Calculated properties

Q: What does rev-vdW-DF2 give for monoclinic PtGe₂O₄ [No. 14]?
A: The formation energy is -1.10 eV per atom.

Q: What does LAK give for cubic CrIr₃ [No. 221]?
A: The formation energy is -0.25 eV per atom.

Q: What does r²SCAN give for orthorhombic SrInSn₄ [No. 71]?
A: The formation energy is -0.27 eV per atom.

Q: What does PET-OMat-S (machine-learned potential) give for tetragonal WCo₄Al₃ [No. 139]?
A: The formation energy is -0.41 eV per atom.

Task: estimate the r2SCAN+D3(BJ) result for triclinic C₁₆H₁₀CdN₄O₂ [No. 2].
Answer: formation energy -0.14 eV per atom

Q: What does SCAN give for trigonal TiPtS₄ [No. 164] (remark: doubtful: it includes the strain energy of another functional's geometry)?
A: The formation energy is -1.03 eV per atom.

Q: What does PET-OMat-S (machine-learned potential) give for cubic AsS₂ [No. 205] (remark: doubtful: it includes the strain energy of another functional's geometry)?
A: The formation energy is 0.27 eV per atom.

Task: estimate the PBEsol+D3 result for tetragonal Cd₃Zn₂S₃Te₂ [No. 119].
Answer: formation energy -0.49 eV per atom